First-principles data

| Formula | System | Method | Density of electronic states g(E) within roughly 0.2 eV on either side of the Fermi level [states/eV per atom] |
|---|---|---|---|
| fcc Au(111) | 7.1 Å thick film | DFT (PBE) | 0.277 |